First-principles data

Calculations on Y2Co15Cu2 (space group C2/m) with DFT-r2SCAN yield a largest local moment of 1.96 μB, a saturation magnetic polarisation Js of 1.21 T, a spin polarization ratio at the Fermi energy (absolute value) of 55 % and an energy advantage of parallel spin alignment over the best alternative arrangement of 100 meV per magnetic atom.

With DFT-r2SCAN, we obtain for IrS2 (space group Pnnm) (remark: the magnetic order is undecided) a largest local moment of 0.18 μB, a saturation magnetic polarisation Js of 0.00 T, a spin polarization ratio at the Fermi energy (absolute value) of 0.0 % and an energy advantage of parallel spin alignment over the best alternative arrangement of -3 meV per magnetic atom.

With r²SCAN+U, we obtain for Li2AlMoO4 (space group Cmc21) a largest local moment of 1.56 μB, a saturation magnetic polarisation Js of 0.00 T and an energy advantage of parallel spin alignment over the best alternative arrangement of -621 meV per magnetic atom.

With DFT-r2SCAN, we obtain for CdCoVO4 (space group Imma) a largest local moment of 2.53 μB and a saturation magnetic polarisation Js of 0.00 T.

With DFT-r2SCAN, we obtain for Ta3Fe2SiC3 (space group P4/mmm) a largest local moment of 1.99 μB, a saturation magnetic polarisation Js of 0.00 T, a spin polarization ratio at the Fermi energy (absolute value) of 0.0 % and an energy advantage of parallel spin alignment over the best alternative arrangement of -19 meV per magnetic atom.

Calculations on MgFe2 (space group Fd-3m) with DFT-PBE yield a largest local moment of 1.92 μB, a saturation magnetic polarisation Js of 1.04 T, a spin polarization ratio at the Fermi energy (absolute value) of 21 % and an energy advantage of parallel spin alignment over the best alternative arrangement of 10 meV per magnetic atom.

With r²SCAN+rVV10, we obtain for SrCr(BO3)2 (space group R-3) (remark: the magnetic order is undecided) a largest local moment of 1.70 μB, a saturation magnetic polarisation Js of 0.22 T and an energy advantage of parallel spin alignment over the best alternative arrangement of 0.0 meV per magnetic atom.

Calculations on Na3U2Sb4 (space group P6_3/mcm) with DFT-PBE yield a largest local moment of 2.66 μB, a saturation magnetic polarisation Js of 0.30 T, a spin polarization ratio at the Fermi energy (absolute value) of 48 % and an energy advantage of parallel spin alignment over the best alternative arrangement of 31 meV per magnetic atom.

Calculations on BaCe2ThO6 (space group P-3m1) with r²SCAN+U (remark: the magnetic order is undecided) yield a largest local moment of 0.91 μB, a saturation magnetic polarisation Js of 0.14 T and an energy advantage of parallel spin alignment over the best alternative arrangement of 0.0 meV per magnetic atom.

With r²SCAN+U+rVV10, we obtain for Cu2MnI4 (space group I-42m) a largest local moment of 4.50 μB, a saturation magnetic polarisation Js of 0.00 T and an energy advantage of parallel spin alignment over the best alternative arrangement of -1 meV per magnetic atom.

Calculations on CuCr2O7 (space group C2) with r²SCAN+U yield a largest local moment of 0.66 μB, a saturation magnetic polarisation Js of 0.00 T and an energy advantage of parallel spin alignment over the best alternative arrangement of -4 meV per magnetic atom.

Calculations on CaCr2O6 (space group C2/c) with r²SCAN+rVV10 yield a largest local moment of 0.86 μB, a saturation magnetic polarisation Js of 0.23 T and an energy advantage of parallel spin alignment over the best alternative arrangement of 3 meV per magnetic atom.

With r²SCAN+U, we obtain for Sr2CoTcO6 (space group P-1) a largest local moment of 2.62 μB, a saturation magnetic polarisation Js of 0.00 T and an energy advantage of parallel spin alignment over the best alternative arrangement of -6 meV per magnetic atom.

With DFT-r2SCAN, we obtain for pyrochlore Hg2Ni2SF6 a largest local moment of 1.72 μB, a saturation magnetic polarisation Js of 0.00 T and an energy advantage of parallel spin alignment over the best alternative arrangement of -23 meV per magnetic atom.

With r²SCAN+U, we obtain for CrReO4F2 (space group P1) a largest local moment of 2.32 μB, a saturation magnetic polarisation Js of 0.00 T and an energy advantage of parallel spin alignment over the best alternative arrangement of -13.4 meV per magnetic atom.

Calculations on Cs2NbVBr6 (space group P-3m1) with r²SCAN+rVV10 yield a largest local moment of 2.59 μB and a saturation magnetic polarisation Js of 0.22 T.

With DFT-r2SCAN, we obtain for Li2CoVO4 (space group R-3m) a largest local moment of 1.37 μB and a saturation magnetic polarisation Js of 0.00 T.

Calculations on Na2CrCl4 (space group C2/c) with r²SCAN+U+rVV10 yield a largest local moment of 3.36 μB, a saturation magnetic polarisation Js of 0.00 T and an energy advantage of parallel spin alignment over the best alternative arrangement of -44 meV per magnetic atom.

With DFT-r2SCAN, we obtain for ordered UAs0.5P0.5 (space group C2/c) a largest local moment of 2.35 μB and a spin polarization ratio at the Fermi energy (absolute value) of 60 %.

Calculations on RbCuF3 (space group C2221) with DFT-r2SCAN yield a largest local moment of 0.74 μB, a saturation magnetic polarisation Js of 0.00 T and an energy advantage of parallel spin alignment over the best alternative arrangement of -23 meV per magnetic atom.

Calculations on Ce2Mn2Cu6Zn9 (space group R-3m) with DFT-r2SCAN yield a largest local moment of 3.72 μB, a saturation magnetic polarisation Js of 0.00 T and a spin polarization ratio at the Fermi energy (absolute value) of 0.0 %.

Calculations on Ba2CrF6 (space group I4/mmm) with DFT-r2SCAN (remark: the magnetic order is undecided) yield a largest local moment of 3.07 μB, a saturation magnetic polarisation Js of 0.33 T, a spin polarization ratio at the Fermi energy (absolute value) of 100 % and an energy advantage of parallel spin alignment over the best alternative arrangement of 0.2 meV per magnetic atom.

Calculations on AgNiF6 (space group P-1) with DFT-PBE yield a largest local moment of 0.44 μB, a saturation magnetic polarisation Js of 0.11 T, a spin polarization ratio at the Fermi energy (absolute value) of 99 % and an energy advantage of parallel spin alignment over the best alternative arrangement of 2 meV per magnetic atom.

With r²SCAN+rVV10, we obtain for MnCrTe2Cl (space group Pnma) a largest local moment of 4.33 μB, a saturation magnetic polarisation Js of 0.00 T and an energy advantage of parallel spin alignment over the best alternative arrangement of -3.1 meV per magnetic atom.

With DFT-r2SCAN, we obtain for Li8CrO6 (space group P63cm) (remark: the magnetic order is undecided) a largest local moment of 1.48 μB, a saturation magnetic polarisation Js of 0.00 T and an energy advantage of parallel spin alignment over the best alternative arrangement of 0.0 meV per magnetic atom.

With r²SCAN+U, we obtain for Eu2CrTaO6 (space group Pn-3) a largest local moment of 6.79 μB, a saturation magnetic polarisation Js of 1.05 T, a spin polarization ratio at the Fermi energy (absolute value) of 100 % and an energy advantage of parallel spin alignment over the best alternative arrangement of -48 meV per magnetic atom.

Calculations on Ta3Fe2Si3 (space group Cmcm) with DFT-r2SCAN (remark: the magnetic order is undecided) yield a largest local moment of 0.72 μB, a saturation magnetic polarisation Js of 0.00 T, a spin polarization ratio at the Fermi energy (absolute value) of 0.0 % and an energy advantage of parallel spin alignment over the best alternative arrangement of 0.0 meV per magnetic atom.

With DFT-PBE, we obtain for FeRhAs (space group Pnma) a largest local moment of 2.27 μB, a saturation magnetic polarisation Js of 0.61 T, a spin polarization ratio at the Fermi energy (absolute value) of 41 % and an energy advantage of parallel spin alignment over the best alternative arrangement of 51 meV per magnetic atom.

With r²SCAN+U, we obtain for MnO(OH)2 (space group Ama2) a largest local moment of 2.54 μB, a saturation magnetic polarisation Js of 0.00 T and an energy advantage of parallel spin alignment over the best alternative arrangement of -22 meV per magnetic atom.

Calculations on YMnFe (space group Imma) with DFT-r2SCAN yield a largest local moment of 3.65 μB, a saturation magnetic polarisation Js of 0.00 T, a spin polarization ratio at the Fermi energy (absolute value) of 0.0 % and an energy advantage of parallel spin alignment over the best alternative arrangement of -52 meV per magnetic atom.

With DFT-r2SCAN, we obtain for V4FePd5 (space group P4/m) a largest local moment of 3.17 μB, a saturation magnetic polarisation Js of 0.00 T, a spin polarization ratio at the Fermi energy (absolute value) of 0.0 % and an energy advantage of parallel spin alignment over the best alternative arrangement of -137.2 meV per magnetic atom.

With r²SCAN+rVV10, we obtain for LaScSbF (space group I4/mmm) (remark: the magnetic order is undecided) a largest local moment of 0.45 μB, a saturation magnetic polarisation Js of 0.08 T, a spin polarization ratio at the Fermi energy (absolute value) of 49 % and an energy advantage of parallel spin alignment over the best alternative arrangement of 0.2 meV per magnetic atom.